First-principles data

At the r2SCAN+rVV10 + harmonic transition-state theory on rescaled r2SCAN geometries and vibrations level, oxygen diffusing interstitially in molybdenum phosphide MoP (P-6m2) (fastest diffusion direction, nearly isotropic, p(H2O) = p(H2) = 1 bar, assuming a dilute solution and no compound formation) (remark: not checked against measurements) shows a log10 permeability in atoms/(m·s) at 100 °C of -44.5, a log10 permeability in atoms/(m·s) at 400 °C of -15.3 and a log10 permeability in atoms/(m·s) at 800 °C of -1.7.
According to r2SCAN+rVV10 + harmonic transition-state theory on rescaled r2SCAN geometries and vibrations, iodine diffusing interstitially in ruthenium silicide RuSi (Pm-3m) (lowest-energy state has I occupying a Si site with that Si displaced, partial pressures of HI and H2 both 1 bar, assuming dilute solution and no compound) (remark: not checked against measurements; the small cell strains the interstitial, raising its energy; the small cell strains the saddle, raising its energy; one saddle of the network is mostly a move of host atoms, with an assumed prefactor) has a log10 permeability in atoms/(m·s) at 100 °C of -176.7, a log10 permeability in atoms/(m·s) at 400 °C of -90.5 and a log10 permeability in atoms/(m·s) at 800 °C of -50.4.
According to r2SCAN + harmonic transition-state theory, phosphorus diffusing interstitially in iridium silicide IrSi (Pnma) (P on the Si site with that atom kicked out in the ground state, along the fastest diffusion direction, [010], at 1 bar P2, assuming a dilute solution and no compound formation) (remark: not checked against measurements; the lowest interstitial has a host atom off its site, which may take a high barrier to reach; in the undisturbed crystal it would dissolve less, bind to vacancies more strongly and perhaps move faster; one saddle of the network is mostly a move of host atoms, with an assumed prefactor; one hop wasn't confirmed by a DFT saddle, so a barrier may be higher) has a log10 permeability in atoms/(m·s) at 100 °C of -14.7, a log10 permeability in atoms/(m·s) at 400 °C of -0.4 and a log10 permeability in atoms/(m·s) at 800 °C of 6.2.
According to PBEsol + harmonic transition-state theory on rescaled r2SCAN geometries and vibrations, argon diffusing interstitially in Sc-Al compound ScAl (Pm-3m) (p(Ar) = 1 bar, dilute-solution approximation, compound formation neglected) (remark: not checked against measurements; the whole cell distorts at a saddle, so it may depend much on the cell's size) has a log10 permeability in atoms/(m·s) at 100 °C of -89.2, a log10 permeability in atoms/(m·s) at 400 °C of -42.3 and a log10 permeability in atoms/(m·s) at 800 °C of -20.5.
At the RPBE + harmonic transition-state theory on rescaled r2SCAN geometries and vibrations level, helium diffusing interstitially in molybdenum silicide Mo3Si (Pm-3n) (p(He) = 1 bar, dilute-solution approximation, compound formation neglected) (remark: not checked against measurements) shows a log10 permeability in atoms/(m·s) at 100 °C of -63.6, a log10 permeability in atoms/(m·s) at 400 °C of -28.1 and a log10 permeability in atoms/(m·s) at 800 °C of -11.6.
According to RPBE + harmonic transition-state theory on rescaled r2SCAN geometries and vibrations, bromine diffusing interstitially in tantalum carbide TaC (Fm-3m) (lowest-energy state has Br occupying a C site with that C displaced, partial pressures of HBr and H2 both 1 bar, assuming dilute solution and no compound) (remark: not checked against measurements; the small cell strains the interstitial, raising its energy; the small cell strains the saddle, raising its energy; a lower path may have been missed) has a log10 permeability in atoms/(m·s) at 100 °C of -191.5, a log10 permeability in atoms/(m·s) at 400 °C of -98.7 and a log10 permeability in atoms/(m·s) at 800 °C of -55.6.
At the RPBE + harmonic transition-state theory on rescaled r2SCAN geometries and vibrations level, B migration by the interstitial mechanism in IrO2 (P42/mnm) (in the fastest direction, along [001], under 1 bar each of B2H6 and H2, as if the solution stayed dilute and no compound formed) (remark: not checked against measurements; beyond the dilute limit, so only a formal value) shows a log10 permeability in atoms/(m·s) at 100 °C of 11.0, a log10 permeability in atoms/(m·s) at 400 °C of 18.4 and a log10 permeability in atoms/(m·s) at 800 °C of 21.9.
At the PBEsol + harmonic transition-state theory on rescaled r2SCAN geometries and vibrations level, fluorine diffusing interstitially in zirconium silicide ZrSi2 (Cmcm) (direction of maximum diffusivity [100], in F2 at 1 bar, extrapolated from infinite dilution, compound phases not considered) (remark: not checked against measurements) shows a log10 permeability in atoms/(m·s) at 800 °C of 18.4.
At the RPBE + harmonic transition-state theory on rescaled r2SCAN geometries and vibrations level, boron diffusing interstitially in tantalum silicide TaSi2 (P6222) (direction of maximum diffusivity, lying in (001), in 1 bar B2H6 + 1 bar H2, extrapolated from the dilute limit ignoring compound formation) (remark: not checked against measurements) shows a log10 permeability in atoms/(m·s) at 100 °C of -17.7, a log10 permeability in atoms/(m·s) at 400 °C of 2.5 and a log10 permeability in atoms/(m·s) at 800 °C of 12.1.
According to r2SCAN+rVV10 + harmonic transition-state theory on rescaled r2SCAN geometries and vibrations, B migration by the interstitial mechanism in Ni2Al3 (P-3m1) (at rest B takes a site of Ni and pushes that atom out, in the fastest direction, within the (001) plane, under 1 bar each of B2H6 and H2, as if the solution stayed dilute and no compound formed) (remark: not checked against measurements; the lowest interstitial has a host atom off its site, which may take a high barrier to reach; in the undisturbed crystal it would dissolve less, bind to vacancies more strongly and perhaps move faster; reaching this path from the most stable site may cost more; beyond the dilute limit, so only a formal value) has a log10 permeability in atoms/(m·s) at 800 °C of 17.0.
At the PBEsol + harmonic transition-state theory on rescaled r2SCAN geometries and vibrations level, bromine diffusing interstitially in Ru-Al compound Ru2Al3 (I4/mmm) (direction of maximum diffusivity, lying in (001), in 1 bar HBr + 1 bar H2, extrapolated from the dilute limit ignoring compound formation) (remark: not checked against measurements; the small cell strains the interstitial, raising its energy; the small cell strains the saddle, raising its energy; reaching this path from the most stable site may cost more) shows a log10 permeability in atoms/(m·s) at 100 °C of -95.3, a log10 permeability in atoms/(m·s) at 400 °C of -45.4 and a log10 permeability in atoms/(m·s) at 800 °C of -22.2.
According to PBEsol + harmonic transition-state theory on rescaled r2SCAN geometries and vibrations, phosphorus diffusing interstitially in Rh-Al compound RhAl (Pm-3m) (P2 pressure of 1 bar, dilute limit assumed, compound phases excluded) (remark: not checked against measurements; the small cell strains the interstitial, raising its energy; the small cell strains the saddle, raising its energy) has a log10 permeability in atoms/(m·s) at 100 °C of -49.0, a log10 permeability in atoms/(m·s) at 400 °C of -19.3 and a log10 permeability in atoms/(m·s) at 800 °C of -5.4.
According to RPBE + harmonic transition-state theory on rescaled r2SCAN geometries and vibrations, S migration by the interstitial mechanism in ZrN (Fm-3m) (at rest S takes a site of N and pushes that atom out, under 1 bar of S2, as if the solution stayed dilute and no compound formed) (remark: not checked against measurements; the lowest interstitial has a host atom off its site, which may take a high barrier to reach; in the undisturbed crystal it would dissolve less, bind to vacancies much more strongly and perhaps move faster; the small cell strains the interstitial, raising its energy; the small cell strains the saddle, raising its energy; a lower path may have been missed) has a log10 permeability in atoms/(m·s) at 100 °C of -87.0, a log10 permeability in atoms/(m·s) at 400 °C of -40.5 and a log10 permeability in atoms/(m·s) at 800 °C of -18.9.
According to PBEsol + harmonic transition-state theory on rescaled r2SCAN geometries and vibrations, F migration by the interstitial mechanism in VC (Fm-3m) (at rest F takes a site of C and pushes that atom out, under 1 bar each of HF and H2, as if the solution stayed dilute and no compound formed) (remark: not checked against measurements; run without spin, though r2SCAN would give the crystal moments; the small cell strains the saddle, raising its energy; a lower path may have been missed) has a log10 permeability in atoms/(m·s) at 100 °C of -72.9, a log10 permeability in atoms/(m·s) at 400 °C of -31.9 and a log10 permeability in atoms/(m·s) at 800 °C of -12.9.
According to r2SCAN+rVV10 + harmonic transition-state theory on rescaled r2SCAN geometries and vibrations, boron diffusing interstitially in tungsten carbide WC (P-6m2) (B pushing C off its site, fastest direction lying in (001), partial pressures of B2H6 and H2 both 1 bar, treated as dilute with compound formation neglected) (remark: not checked against measurements; a lower path may have been missed; beyond the dilute limit, so only a formal value) has a log10 permeability in atoms/(m·s) at 400 °C of -11.4 and a log10 permeability in atoms/(m·s) at 800 °C of 3.3.
According to r2SCAN + harmonic transition-state theory, N migration by the interstitial mechanism in Ti (P63/mmc) (in the fastest direction, within the (001) plane, under 1 bar of N2, as if the solution stayed dilute and no compound formed) (remark: this method missed its lab check on diffusivities; beyond the dilute limit, so only a formal value) has a log10 permeability in atoms/(m·s) at 100 °C of 42.2, a log10 permeability in atoms/(m·s) at 400 °C of 31.7 and a log10 permeability in atoms/(m·s) at 800 °C of 26.9.
According to r2SCAN + harmonic transition-state theory, fluorine diffusing interstitially in vanadium nitride VN (P-6m2) (kick-out of N by F, fastest direction, nearly isotropic, 1 bar F2, dilute limit, no compound formation) (remark: not checked against measurements; a lower path may have been missed) has a log10 permeability in atoms/(m·s) at 100 °C of -63.0, a log10 permeability in atoms/(m·s) at 400 °C of -26.8 and a log10 permeability in atoms/(m·s) at 800 °C of -10.0.
According to PBEsol + harmonic transition-state theory on rescaled r2SCAN geometries and vibrations, bromine diffusing interstitially in Ru-Al compound RuAl (Pm-3m) (Br2 pressure of 1 bar, dilute limit assumed, compound phases excluded) (remark: not checked against measurements; the small cell strains the interstitial, raising its energy; the small cell strains the saddle, raising its energy) has a log10 permeability in atoms/(m·s) at 100 °C of -85.2, a log10 permeability in atoms/(m·s) at 400 °C of -39.3 and a log10 permeability in atoms/(m·s) at 800 °C of -17.9.
At the r2SCAN + harmonic transition-state theory level, Cl migration by the interstitial mechanism in TiAl (P4/mmm) (in the fastest direction, along [001], under 1 bar each of HCl and H2, as if the solution stayed dilute and no compound formed) (remark: not checked against measurements; run without spin, though r2SCAN would give the crystal moments) shows a log10 permeability in atoms/(m·s) at 100 °C of -46.7, a log10 permeability in atoms/(m·s) at 400 °C of -18.0 and a log10 permeability in atoms/(m·s) at 800 °C of -4.6.
At the r2SCAN+rVV10 + harmonic transition-state theory on rescaled r2SCAN geometries and vibrations level, bromine diffusing interstitially in Ni-Al compound Ni3Al (Pm-3m) (Br displaces a lattice Ni atom and takes its site en route, HBr and H2 partial pressures of 1 bar each, dilute-solution approximation, compound formation neglected) (remark: not checked against measurements; run without spin, though r2SCAN would give the crystal moments; the small cell strains the interstitial, raising its energy; the small cell strains the saddle, raising its energy) shows a log10 permeability in atoms/(m·s) at 100 °C of -78.3, a log10 permeability in atoms/(m·s) at 400 °C of -35.9 and a log10 permeability in atoms/(m·s) at 800 °C of -16.2.
At the PBEsol + harmonic transition-state theory on rescaled r2SCAN geometries and vibrations level, sulfur diffusing interstitially in titanium silicide Ti5Si3 (P63/mcm) (direction of maximum diffusivity [001], in S2 at 1 bar, extrapolated from infinite dilution, compound phases not considered) (remark: not checked against measurements; a lower path may have been missed; beyond the dilute limit, so only a formal value) shows a log10 permeability in atoms/(m·s) at 100 °C of 26.1, a log10 permeability in atoms/(m·s) at 400 °C of 21.8 and a log10 permeability in atoms/(m·s) at 800 °C of 19.9.
At the RPBE + harmonic transition-state theory on rescaled r2SCAN geometries and vibrations level, O migration by the interstitial mechanism in TaN (P-62m) (on the way O takes a site of N and pushes that atom out, in the fastest direction, within the (001) plane, under 1 bar each of H2O and H2, as if the solution stayed dilute and no compound formed) (remark: not checked against measurements; a lower path may have been missed) shows a log10 permeability in atoms/(m·s) at 100 °C of -46.3, a log10 permeability in atoms/(m·s) at 400 °C of -16.3 and a log10 permeability in atoms/(m·s) at 800 °C of -2.2.
According to PBEsol + harmonic transition-state theory on rescaled r2SCAN geometries and vibrations, phosphorus diffusing interstitially in tungsten silicide WSi2 (I4/mmm) (via kick-out of Si by P, along the fastest direction [001], p(PH3) = p(H2) = 1 bar, assuming a dilute solution and no compound formation) (remark: not checked against measurements; reaching this path from the most stable site may cost more) has a log10 permeability in atoms/(m·s) at 100 °C of -75.0, a log10 permeability in atoms/(m·s) at 400 °C of -31.0 and a log10 permeability in atoms/(m·s) at 800 °C of -10.5.
According to r2SCAN+rVV10 + harmonic transition-state theory on rescaled r2SCAN geometries and vibrations, Br migration by the interstitial mechanism in MoN (Pnma) (at rest Br takes a site of N and pushes that atom out, in the fastest direction, along [010], under 1 bar each of HBr and H2, as if the solution stayed dilute and no compound formed) (remark: not checked against measurements; the defect's cell may have distorted, which slightly raises its energy; the small cell strains the interstitial, raising its energy; the small cell strains the saddle, raising its energy; the barrier along one axis is at rougher settings; one hop wasn't confirmed by a DFT saddle, so a barrier may be higher; a lower path may have been missed) has a log10 permeability in atoms/(m·s) at 100 °C of -163.9, a log10 permeability in atoms/(m·s) at 400 °C of -83.7 and a log10 permeability in atoms/(m·s) at 800 °C of -46.4.